Calculated properties

We ran DFT-r2SCAN on H trapped at a vacancy of Si in Ti3SiC2 (P63/mmc) (remark: not checked against measurements) and found that its base-10 logarithm of the number of vacancies per host atom needed to bind half of the hydrogen atoms at 100 °C is -16.4, its base-10 logarithm of the number of vacancies per host atom needed to bind half of the hydrogen atoms at 400 °C is -9.2 and its base-10 logarithm of the number of vacancies per host atom needed to bind half of the hydrogen atoms at 800 °C is -5.8.